Fe2CoSi (space group Immm) was studied in r²SCAN, where its per-atom electron population of the occupied Fe(3d) states equals 6.8, its occupied Fe 3d band centre relative to E_F equals -2.79 eV, its per-atom electron population of the occupied Co(3d) states equals 7.9, its occupied Co 3d band centre relative to E_F equals -2.59 eV, its per-atom electron population of the occupied Si(3p) states equals 3.1 and its occupied Si 3p band centre relative to E_F equals -4.95 eV. Within r²SCAN, MgPdIn3 (space group P21/c) is found to have an average net Bader charge per Mg atom of 1.55 e, an average net Bader charge per Pd atom of -1.24 e and an average net Bader charge per In atom of -0.10 e. Within r2SCAN+rVV10 shifted to the HSE06 gap, CrVS4 (space group C2) is found to have a static refractive index n(0) of 3.87, a high-frequency relative permittivity of 14.9, a real part of the complex refractive index at 589 nm of 3.53, a Δn (long-wavelength limit) of 1.230, a refractive-index anisotropy at 589 nm of 0.813 and a direct absorption onset at α = 1 μm⁻¹ of 0.97 eV. Sr3B6O11F2 (space group P21) was studied in r2SCAN shifted to the HSE06 gap, where its direct absorption onset at α = 1 μm⁻¹ equals 8.14 eV, its computed offset of the absorption onset above the band gap equals 0.90 eV, its direct absorption onset at α = 10 μm⁻¹ equals 8.83 eV, its α_dir(589 nm) equals 0.00 per μm and its theoretical maximum power conversion efficiency of a 0.5 μm thick solar cell from direct absorption equals 0.0 %. Ag2Ga4Al (space group R-3m) was studied in r²SCAN, where its ε″ (interband, 3 eV) equals 10 and its ε″ (interband, 5 eV) equals 1.9. CrMn2Ni9 (space group P4/mmm) was studied in r²SCAN, where its bare plasma frequency ω_pl equals 3.77 eV, its square root of the mean-square Fermi velocity equals 3.36 ×10⁵ m/s, its bulk resistivity × electron mean free path equals 13.3 ×10⁻¹⁶ Ω m², its minimum plasma frequency equals 3.35 eV, its Drude plasma energy (maximum over directions) equals 3.96 eV and its ρ × λ (best axis) equals 11.8 ×10⁻¹⁶ Ω m². TlAgRe2O8 (space group C2/m) was studied in r2SCAN+rVV10, where its energy above the ground-state hull equals 44 meV per atom, its cohesive energy per atom equals 5.19 eV atom⁻¹, its density equals 7.07 g/cc and its formation energy per atom including spin-orbit coupling equals -1.467 eV atom⁻¹. Ba20As11 (space group P-1) was studied in r2SCAN+rVV10, where its number of interstitial electrons per formula unit equals 0.33. Ir4AlB3 (space group Pmmm) was studied in r²SCAN, where its ε″ (interband, 0.5 eV) equals 40, its ε″ (interband, 0.75 eV) equals 21, its ε″ (interband, 1 eV) equals 16, its ε″ (interband, 1.25 eV) equals 18, its ε″ (interband, 1.5 eV) equals 15 and its ε″ (interband, 2 eV) equals 13. Na2Co3Cl8 (space group R-3m) was studied in r2SCAN+U, where its NN Co–Cl separation equals 2.46 Å and its NN Na–Cl separation equals 2.78 Å. Within r2SCAN+U, NiPtO4 (space group Cmmm) is found to have a DOS(E_F) of 0.053 per eV per atom. ScNbRh2 (space group P4/mmm) was studied in r²SCAN, where its per-atom electron population of the occupied Sc(3d) states equals 1.8, its occupied Sc 3d band centre relative to E_F equals -2.75 eV, its per-atom electron population of the occupied Nb(4d) states equals 4.1, its occupied Nb 4d band centre relative to E_F equals -2.62 eV, its per-atom electron population of the occupied Rh(4d) states equals 8.3 and its occupied Rh 4d band centre relative to E_F equals -3.08 eV. Within HSE, C16H14Ag4I5N (space group Pc) is found to have a computed minimum direct energy gap of 1.98 eV, a bandgap calculated with spin–orbit coupling (SOC) of 1.78 eV and a computed E_g^dir (with SOC) of 1.78 eV. Zr5RuSb3 (space group P63/mcm) was studied in r²SCAN, where its ε″ (interband, 0.5 eV) equals 66, its ε″ (interband, 0.75 eV) equals 43, its ε″ (interband, 1 eV) equals 35, its ε″ (interband, 1.25 eV) equals 29, its ε″ (interband, 1.5 eV) equals 24 and its ε″ (interband, 2 eV) equals 24. Within r²SCAN, Ag2Ta4O11 (space group R-3c) is found to have a bulk modulus divided by modulus of rigidity of 4.05, a v_l of 5.25 km s⁻¹, a transverse sound velocity of 2.27 km s⁻¹, a mean acoustic wave velocity of 2.56 km s⁻¹, a T_D of 332 K and a minimum lattice contribution to the thermal conductivity of 1.0 W/m·K. Within r2SCAN+rVV10 shifted to the HSE06 gap, C17H10BrNO3 (space group P-1) is found to have a real part of the refractive index at 589 nm with the electric field 31° off the a axis of 1.77, a refractive index at 589 nm in a direction 11° from the b axis of 2.01 and a refractive index at 589 nm at 29° to the c axis of 2.25.